DFT results

r²SCAN gives Eu2NH in R-3m a (ρλ)_max (worst transport axis) of 72.3 ×10⁻¹⁶ Ω m² and a spin polarisation of the current of 100 %.
r2SCAN+rVV10 predicts that GeP in R-3m has an average Bader volume per Ge atom of 17.8 Å³ and an average Bader volume per P atom of 25.9 Å³.
r²SCAN gives SrMnAl9 in P6_3/mmc a formation energy of -0.2 eV atom⁻¹.
HSE06 gives KBrF2 in R-3m a computed direct band gap of 4.40 eV, a computed band gap with SOC of 4.16 eV and a computed lowest direct bandgap including spin-orbit interaction of 4.24 eV.
r2SCAN+rVV10 gives YScTe2 in Imm2 a magnetisation μ0M of 0.19 T and a spin polarization at the Fermi level of 1 %.
r2SCAN+rVV10 gives Ca2La3YTe6 in C2/m a N(EF) of 0.50 per eV per atom.
r2SCAN+U shifted to the HSE06 gap gives Ca2ZrMoO6 in P-1 a computed onset–gap separation (E_onset − E_gap) of 1.98 eV, a direct absorption edge (α = 10 μm⁻¹) of 3.49 eV, a direct optical absorption coefficient α at λ = 589 nm of 0.46 per μm and a theoretical maximum power conversion efficiency of a 0.5 μm thick solar cell from direct absorption of 6.7 %.
r²SCAN gives Y2ScInS6 in R3 a shear modulus G of 26.6 GPa, a Young modulus of 71.7 GPa, a Poisson's ratio ν of 0.35, a theoretical density of 3.75 g/cm^3, a bulk modulus of 76.9 GPa and a universal elastic anisotropy (AU) of 0.11.
r2SCAN+rVV10 predicts that Sc4SnSbTe2 in P2/m has a (ρλ)_max (worst transport axis) of 27.1 ×10⁻¹⁶ Ω m².
HSE06 predicts that LiAcCl4 in I4_1/a has a computed direct band gap of 6.96 eV, a computed band gap with SOC of 6.83 eV and a computed lowest direct bandgap including spin-orbit interaction of 6.94 eV.
r²SCAN predicts that PtCu4Au4 in I4/mmm has a Drude plasma energy ħΩ_p of 6.18 eV, a square root of the mean-square Fermi velocity of 8.90 ×10⁵ m/s, a ρλ of 12.1 ×10⁻¹⁶ Ω m², a minimum plasma energy ħω_p of 6.16 eV, a maximum Drude plasma frequency of 6.21 eV and a ρλ along the most favorable axis of 11.7 ×10⁻¹⁶ Ω m².
r2SCAN+rVV10 predicts that C13H10BrClN2PdS in P-1 has a N 2p orbital occupancy per atom of 3.1, a VBM-referenced center of mass of the occupied N 2p partial DOS of -5.27 eV, a H 1s orbital occupancy per atom of 0.7, a VBM-referenced center of mass of the occupied H 1s partial DOS of -5.99 eV, a Pd 4d orbital occupancy per atom of 8.8 and a VBM-referenced center of mass of the occupied Pd 4d partial DOS of -1.99 eV.
r²SCAN predicts that TlSc3(BO3)4 in R32 has an electron effective mass m* of 0.79 mₑ.
r²SCAN predicts that Ba2PbUO6 in Fm-3m has a theoretical density of 7.53 g/cm^3.
r²SCAN gives Mg2PtBi in P4/mmm a real permittivity ε′ at 633 nm of -20 and an imaginary dielectric function ε2(633 nm) of 13.
r²SCAN predicts that MgAu4Al2 in P6_3/mmc has an average imaginary part of the interband relative permittivity (800–2500 nm) of 43.
r²SCAN predicts that Zr4FePt in I422 has a magnitude of ms(Fe) with SOC of 2.55 μB and a total spin magnetization with SOC of 2.20 μB per formula unit.
r2SCAN+rVV10 gives C21H44LiN3Si2 in P1 a 24 component of the elastic stiffness tensor in Voigt notation of 0.0 GPa, a 25 component of the elastic stiffness tensor in Voigt notation of -0.9 GPa, a 26 component of the elastic stiffness tensor in Voigt notation of -0.7 GPa, a 34 component of the elastic stiffness tensor in Voigt notation of 0.3 GPa, a 35 component of the elastic stiffness tensor in Voigt notation of -1.6 GPa and a 36 component of the elastic stiffness tensor in Voigt notation of 1.2 GPa.
r2SCAN+rVV10 gives CaInSnBi in Pmmm a Bi 6p PDOS at EF (states/eV/Bi atom) of 0.36.
r2SCAN+U gives CuMgMn3O8 in C2/m a valence band effective density of states Nv at 300 K of 1e+20 cm^-3, a VB1–VB2 splitting in the spin channel of the VBM of 1.50 eV and an energy distance to the opposite-spin VBM of 0.66 eV.
r2SCAN+SOC predicts that TlSrIO6 in P-31c has a r2SCAN band gap with spin-orbit coupling of 2.20 eV.
r2SCAN+rVV10 predicts that LaY4Se6 in Cmcm has a formation energy of -2.2 eV atom⁻¹.
r2SCAN shifted to the HSE06 gap gives NaTlPtO4 in Imma a refractive index extrapolated to infinite wavelength of 2.28, an ε∞ of 5.18, a real part of the complex refractive index at 589 nm of 2.41, a birefringence Δn at long wavelengths of 0.125, a refractive-index anisotropy at 589 nm of 0.143 and a direct absorption edge (α = 1 μm⁻¹) of 3.10 eV.
r2SCAN shifted to the HSE06 gap predicts that Li3AuO3 in P4_2/mnm has an ordinary index no at 589 nm (E ⊥ c) of 2.27 and a nc(589 nm) of 1.80.